Calculated properties

Within PBE+D3(BJ), SnZrNb2S8 (space group P3m1, No. 156) (under biaxial strain of +1.6% in the (0001) plane) is found to have a density of states within about 0.4 eV of the Fermi level of 0.368 states/eV per atom, an energy relative to the unstrained cell of 5.506 meV/atom and a mean in-plane stress, positive in tension of 2.635 GPa.

Within WC, L10 FePd (space group P4/mmm) (no spin) is found to have a density of states within about 0.4 eV of the Fermi level of 2.204 states/eV per atom.